Simulation summary

PBEsol predicts that P substituting for O (site 2 of 2) in MgBi2O6 [P42/mnm] (1 in 24) (remark: doubtful) has a total spin moment per cell of 0.165 Bohr magnetons and a maximum spin magnetic moment on a single atom of 0.027 Bohr magnetons.

LDA gives a C-on-S substitution (site 1 of 3) in GeS$_2$ [#43] (site fraction 1/24) a total spin moment per cell of 2 Bohr magnetons and a maximum spin magnetic moment on a single atom of 1.685 Bohr magnetons.

PBEsol gives a neutral K interstitial in KAgRuF$_6$ [#149] (27-atom host supercell) a total spin moment per cell of 5 Bohr magnetons and a maximum spin magnetic moment on a single atom of 1.069 Bohr magnetons.

PBEsol gives a Bi-on-Sn substitution in Na$_3$Sn$_2$F$_6$Cl [#167] (site fraction 1/4) (remark: doubtful: the k-mesh, or the interpolation on it, may be too coarse) a total spin moment per cell of 0.500 Bohr magnetons and a maximum spin magnetic moment on a single atom of 0.056 Bohr magnetons.

r²SCAN+rVV10 predicts that a Ru-on-In substitution in fluorite-type AuIn$_2$ (12.5% Ru doping) (remark: doubtful) has a total spin moment per cell of 1.988 Bohr magnetons.

r2SCAN gives a neutral Al vacancy (site 1 of 2) in BaAl$_2$S$_4$ [#125] (28-atom host supercell) a total spin moment per cell of 1 Bohr magnetons and a maximum spin magnetic moment on a single atom of 0.308 Bohr magnetons.

r²SCAN+D3(BJ) gives Sb substituting for Se (next to 1 In) in YInSe3 [P3m1] (1 in 27) a total spin moment per cell of 1 Bohr magnetons and a maximum spin magnetic moment on a single atom of 0.314 Bohr magnetons.

AK13 gives a Bi-on-Cu substitution (4-fold site) in dolerophanite (Cu$_2$SO$_5$) (25% Bi doping) a total spin moment per cell of 2 Bohr magnetons and a maximum spin magnetic moment on a single atom of 0.600 Bohr magnetons.

mBJ predicts that a Na-on-Y substitution in M-YTaO$_4$ (site fraction 1/4) has a total spin moment per cell of 2 Bohr magnetons and a maximum spin magnetic moment on a single atom of 0.526 Bohr magnetons.

r2SCAN gives a Nb-on-Mo substitution (site 1 of 3) in ordered MoS$_{0.5}$Te$_{1.5}$ [#187] (site fraction 1/12) (remark: doubtful) a total spin moment per cell of 0.154 Bohr magnetons and a maximum spin magnetic moment on a single atom of 0.054 Bohr magnetons.

PBEsol predicts that Mo substituting for Cu in SrCuO2 [Cmcm] (1 in 8) (remark: doubtful) has a total spin moment per cell of 0.050 Bohr magnetons.

rev-vdW-DF2 predicts that an As-on-O substitution in delafossite CuInO$_2$ (site fraction 1/14) has a total spin moment per cell of 1 Bohr magnetons and a maximum spin magnetic moment on a single atom of 0.161 Bohr magnetons.

PBEsol gives a Sn-on-P substitution in Be$_2$PN$_3$ [#36] (site fraction 1/6) (remark: doubtful) a total spin moment per cell of 0.207 Bohr magnetons and a maximum spin magnetic moment on a single atom of 0.025 Bohr magnetons.

PBEsol gives a B-on-Si substitution in Na$_2$In$_2$SiS$_6$ [#9] (site fraction 1/4) a total spin moment per cell of 1 Bohr magnetons and a maximum spin magnetic moment on a single atom of 0.242 Bohr magnetons.

PBEsol+SOC gives a Ge-on-Ga substitution (site 2 of 2) in MnGa$_2$Se$_4$ [#82] (25% Ge doping) a total spin moment per cell of 9.083 Bohr magnetons, a maximum spin magnetic moment on a single atom of 4.119 Bohr magnetons and a maximum on-site orbital magnetic moment (absolute value) of 0.023 Bohr magnetons.

PBEsol gives a vanadium-on-Ti substitution in ordered inverse spinel Zn$_2$TiO$_4$ (site fraction 1/4) a total spin moment per cell of 1 Bohr magnetons and a maximum spin magnetic moment on a single atom of 0.775 Bohr magnetons.